lone Ir ad-atom on Cu(100) by r2SCAN+rVV10 → d(ad–Cu), shortest, most stable site 2.39 Å, perpendicular height over the clean surface's highest atom, in the most favorable site 1.55 Å, Bader charge at the preferred adsorption site -0.51 e, magnitude of the adatom's Hirshfeld magnetic moment (spin only) at the lowest-energy site 0.55 μ_B